Computed values

PET-OMAD-S (machine-learned potential) predicts that NOP in P3_2, no. 145 has a relative energy vs. the I212121 polymorph of 24.30 meV per atom.